Simulation summary

- galena (lead(II) sulfide), nitrogen at an interstitial site (N_i): DD-RSH-CAM (remark: a lower state may be missing; spin-orbit coupling matters here, and is left out; a less sure level; this method missed its lab check) (0/-) defect level above the top of the valence band 0.06 eV, (0/-) defect level below the bottom of the conduction band 0.52 eV
- zinc-blende ZnS [F-43m], I on S's site: DD-RSH-CAM + a hydrogenic model with r2SCAN's band mass (remark: this method missed its lab check) (+/0) defect level above the top of the valence band 4.06 eV, (+/0) defect level below the bottom of the conduction band 0.04 eV [experiment: ZnS (phase not stated): defect level below the conduction band = 140 meV (for I, donor)]
- 3C-silicon carbide [F-43m], substitutional zinc impurity at the silicon site (Zn_Si), net magnetization 1 μB (q = -1), 0 μB (q = -2): HSE06 (-/2-) defect level above the top of the valence band 1.33 eV, (-/2-) defect level below the bottom of the conduction band 0.90 eV
- alpha-aluminum oxide, fluorine-hydrogen pair (F_O–H_i), net magnetization 1 μB (q = +1), 0 μB (q = 0): HSE06 (remark: one charge is never the lowest (negative U)) (+/0) defect level above the top of the valence band 3.95 eV, (+/0) defect level below the bottom of the conduction band 4.16 eV
- rhombohedral LaAlO3 [R-3c], Ru on La's site: DD-RSH-CAM (remark: less sure for a partly filled d or f shell; r2SCAN misplaces the host's 4f levels; the host's gap may be too wide) (3+/+) defect level above the top of the valence band 1.47 eV, (3+/+) defect level below the bottom of the conduction band 4.95 eV, (+/0) defect level above the top of the valence band 2.14 eV, (+/0) defect level below the bottom of the conduction band 4.28 eV, (0/-) defect level above the top of the valence band 3.36 eV, (0/-) defect level below the bottom of the conduction band 3.06 eV
- alpha-quartz silica, carbon-lithium pair (C_O–Li_i), net spin moment: 2 μB for charge +1, 1 μB for charge 0, metastable defect configuration for charge +1: HISS (remark: the pair isn't bound at some charges; this method missed its lab check) (+/0) defect level above the top of the valence band 2.44 eV, (+/0) defect level below the bottom of the conduction band 6.54 eV
- monoclinic HfO2 [P21/c], Sn on Hf's site next to interstitial N, in its lowest form at each charge: HSE06 (remark: not checked against measurements) (0/-) defect level above the top of the valence band 2.52 eV, pressure coefficient of the (0/-1) transition level relative to the valence band maximum 5 meV/GPa, pressure coefficient of E_C − ε(0/-1) -5 meV/GPa
- antiferrodistortive STO, substitutional tungsten impurity at the titanium site (W_Ti), net magnetization 0 μB (q = +2), 1 μB (q = +1): r2SCAN (remark: one charge would lose its carrier to a band; depends on the cell's size; may include a distortion of the host itself; this method missed its lab check) (2+/+) defect level above the top of the valence band 2.41 eV, (2+/+) defect level below the bottom of the conduction band -0.11 eV
- HfZrO4 [Pc], Fe on Hf's site, net spin 6 μB at charge 0 and 5 μB at charge -1: HISS (remark: the same atoms are lower as another defect; the spin is unsure; this method missed its lab check) (0/-) defect level above the top of the valence band 1.41 eV, (0/-) defect level below the bottom of the conduction band 5.08 eV
- bixbyite yttria, substitutional aluminum impurity at the yttrium site (Al_Y), Y site with 6 O ligands, mean bond length 2.28 Å, net spin moment 0 μB when the charge is 0 and 1 μB when it is -1: DD-r2SCAN (0/-) defect level above the top of the valence band 6.03 eV, (0/-) defect level below the bottom of the conduction band 0.78 eV
- InGaZnO4 [P2/m], Hf on In's site next to interstitial F, with its cations ordered, on the In site with 6 O neighbours at a mean 2.19 Å, net spin 1 μB at charge +1 and 0 μB at charge 0, in a metastable form at charge +1: DD-r2SCAN (+/0) defect level above the top of the valence band 0.96 eV, (+/0) defect level below the bottom of the conduction band 3.13 eV
- YAl3N4 [Cm], K on Al's site, an ordered alloy, on the 2a site with 4 N neighbours at a mean 1.95 Å: DD-RSH-CAM (4+/3+) defect level above the top of the valence band 1.54 eV, (4+/3+) defect level below the bottom of the conduction band 2.72 eV, (-/2-) defect level above the top of the valence band 2.07 eV, (-/2-) defect level below the bottom of the conduction band 2.19 eV
- ordered Mg0.75Cd0.25Te [P-43m], copper at an interstitial site (Cu_i), chemically ordered alloy: r2SCAN+rVV10 with HSE06 band edges (remark: a lower state may be missing; spin-orbit coupling matters here, and is left out; less sure for a partly filled d or f shell; the host's gap may be too narrow) (+/-) defect level above the top of the valence band 2.40 eV, (+/-) defect level below the bottom of the conduction band 0.35 eV
- ordered Ga0.875Al0.125As [F-43m], substitutional potassium impurity at the gallium site (K_Ga), ordered alloy, 24g, As×4 at 2.46 Å on average: G₀W₀@r2SCAN + r2SCAN relaxation energies (remark: spin-orbit coupling matters here, and is left out; not converged with the cell's size; not checked against measurements) (-/2-) defect level above the top of the valence band 0.93 eV
- zinc-blende GaP [F-43m], Sb on Ga's site, in its lowest form at each charge: r2SCAN (remark: not checked against measurements) (2+/+) defect level above the top of the valence band 0.70 eV, pressure coefficient of the (+2/+1) transition level relative to the valence band maximum 11 meV/GPa, pressure coefficient of E_C − ε(+2/+1) -30 meV/GPa
- wurtzite GaN [P63mc], Sc on Ga's site next to interstitial H, in its lowest form at each charge: HSE06 (remark: not checked against measurements) (+/-) defect level above the top of the valence band 2.76 eV, pressure coefficient of the (+1/-1) transition level relative to the valence band maximum 1 meV/GPa, pressure coefficient of E_C − ε(+1/-1) 37 meV/GPa
- Nb on Se's site in free-standing monolayer 2H-MoSe2: r2SCAN+rVV10 (remark: such values missed their lab check) (+/0) defect level above the top of the valence band 0.72 eV, (+/0) defect level below the bottom of the conduction band 0.85 eV, vacuum-aligned ε(+1/0) -4.86 eV, (0/-) defect level above the top of the valence band 1.67 eV, (0/-) defect level below the bottom of the conduction band -0.10 eV, vacuum-aligned ε(0/-1) -3.91 eV
- trigonal lithium niobate, substitutional manganese impurity at the lithium site (Mn_Li): HSE06 (remark: a less sure level; less sure for a partly filled d or f shell; the host's gap is unsure; this method missed its lab check) (3+/2+) defect level above the top of the valence band 2.17 eV, (3+/2+) defect level below the bottom of the conduction band 2.96 eV, (2+/+) defect level above the top of the valence band 2.66 eV, (2+/+) defect level below the bottom of the conduction band 2.47 eV, (+/0) defect level above the top of the valence band 4.65 eV, (+/0) defect level below the bottom of the conduction band 0.48 eV
- ordered Mg0.5Zn0.5Se [P-4m2], substitutional nickel impurity at the magnesium site (Ni_Mg), chemically ordered alloy: r2SCAN+rVV10 with HSE06 band edges (remark: less sure for a partly filled d or f shell; the host's gap may be too narrow; this method missed its lab check) (+/0) defect level above the top of the valence band 0.54 eV, (+/0) defect level below the bottom of the conduction band 2.40 eV, (0/-) defect level above the top of the valence band 2.28 eV, (0/-) defect level below the bottom of the conduction band 0.67 eV
- ordered In0.5Al0.5P [P-4m2], substitutional carbon impurity at the aluminum site (C_Al): r2SCAN with HSE06 band edges (remark: this method missed its lab check) (+/0) defect level above the top of the valence band 1.25 eV, (+/0) defect level below the bottom of the conduction band 1.02 eV, (0/-) defect level above the top of the valence band 1.54 eV, (0/-) defect level below the bottom of the conduction band 0.73 eV
- an extra W atom in phosphosilicate glass with one P to eight Si, mean over cells' lowest sites: DD-PBE0 on r2SCAN geometries (remark: not checked against measurements; the glass is a bond-switching model) (+/0) defect level above the top of the valence band 4.62 eV
- Aurivillius-phase strontium bismuth tantalate [Cmc21], substitutional carbon impurity at the strontium site (C_Sr): HSE06 (remark: the host's gap is unsure) (2+/0) defect level above the top of the valence band 3.48 eV, (2+/0) defect level below the bottom of the conduction band 0.27 eV
- romarchite (tin monoxide), ruthenium at an interstitial site (Ru_i): DD-RSH-CAM (remark: an unsure finite-size correction; a lower state may be missing; less sure for a partly filled d or f shell; a charge may not be stable; the host's gap may be too wide; this method missed its lab check) (2+/+) defect level above the top of the valence band 0.34 eV, (+/0) defect level above the top of the valence band 0.53 eV
- ordered In0.25Al0.75As [P-43m], hydrogen at an interstitial site (H_i), chemically ordered alloy: DD-RSH-CAM (remark: a lower state may be missing; this method missed its lab check) (+/-) defect level above the top of the valence band 1.05 eV, (+/-) defect level below the bottom of the conduction band 1.21 eV